First-principles data

4H-silicon carbide, substitutional Ga on the Si site, global-minimum configuration found for each charge state / HSE06 (remark: not checked against measurements) / defect level E(0/-1) − Ev, hydrostatic strain with ΔV/V₀ = -1.5% 0.311 eV / defect level E(0/-1) − Ev, hydrostatic strain with ΔV/V₀ = +1.5% 0.304 eV / (0/-1) charge transition level above the VBM at -2% biaxial strain in the (001) plane 0.318 eV / (0/-1) charge transition level above the VBM at +2% biaxial strain in the (001) plane 0.168 eV / ε(0/-1) − E_VBM for the lowest-energy orientation under [100] uniaxial stress at -1% strain 0.303 eV / ε(0/-1) − E_VBM for the lowest-energy orientation under [100] uniaxial stress at +1% strain 0.300 eV
wurtzite AlN (space group P63mc), Li on Al's site next to interstitial H, in its lowest form at each charge / HSE06 (remark: not checked against measurements) / defect level E(0/-1) − Ev, hydrostatic strain with ΔV/V₀ = -1.5% 1.058 eV / defect level E(0/-1) − Ev, hydrostatic strain with ΔV/V₀ = +1.5% 1.082 eV / (0/-1) charge transition level above the VBM at -2% biaxial strain in the (001) plane 1.253 eV / (0/-1) charge transition level above the VBM at +2% biaxial strain in the (001) plane 0.893 eV / ε(0/-1) − E_VBM for the lowest-energy orientation under [100] uniaxial stress at -1% strain 1.120 eV / ε(0/-1) − E_VBM for the lowest-energy orientation under [100] uniaxial stress at +1% strain 1.056 eV
ferroelectric orthorhombic hafnium oxide, substitutional C on the O site paired with substitutional C on the O site, global-minimum configuration found for each charge state / HSE06 (remark: the supercell may bias an open shell's anisotropy; not checked against measurements) / defect level E(+1/0) − Ev, hydrostatic strain with ΔV/V₀ = -1.5% 3.455 eV / defect level E(+1/0) − Ev, hydrostatic strain with ΔV/V₀ = +1.5% 3.483 eV / (+1/0) charge transition level above the VBM at -2% biaxial strain in the (001) plane 3.497 eV / (+1/0) charge transition level above the VBM at +2% biaxial strain in the (001) plane 3.441 eV / ε(+1/0) − E_VBM under [100] uniaxial stress at -1% strain 3.471 eV / ε(+1/0) − E_VBM under [100] uniaxial stress at +1% strain 3.462 eV
β-silicon nitride, substitutional Zn on the Si site, global-minimum configuration found for each charge state / HSE06 (remark: the supercell may bias an open shell's anisotropy; not checked against measurements) / defect level E(0/-1) − Ev, hydrostatic strain with ΔV/V₀ = -1.5% 0.657 eV / defect level E(0/-1) − Ev, hydrostatic strain with ΔV/V₀ = +1.5% 0.665 eV / (0/-1) charge transition level above the VBM at -2% biaxial strain in the (001) plane 0.657 eV / (0/-1) charge transition level above the VBM at +2% biaxial strain in the (001) plane 0.659 eV / ε(0/-1) − E_VBM for the lowest-energy orientation under [100] uniaxial stress at -1% strain 0.667 eV / ε(0/-1) − E_VBM for the lowest-energy orientation under [100] uniaxial stress at +1% strain 0.692 eV
diamond cubic Si (space group Fd-3m), Al on Si's site next to interstitial Fe, in its lowest form at each charge / HSE06 / defect level E(+1/0) − Ev, hydrostatic strain with ΔV/V₀ = -1.5% 0.158 eV / defect level E(+1/0) − Ev, hydrostatic strain with ΔV/V₀ = +1.5% 0.196 eV / charge transition level ε(+1/0) relative to the VBM at -2% biaxial strain in the (001) plane, most favorable defect orientation 0.059 eV / charge transition level ε(+1/0) relative to the VBM at +2% biaxial strain in the (001) plane, most favorable defect orientation 0.046 eV / ε(+1/0) − E_VBM for the lowest-energy orientation under [110] uniaxial stress at -1% strain 0.104 eV / ε(+1/0) − E_VBM for the lowest-energy orientation under [110] uniaxial stress at +1% strain 0.149 eV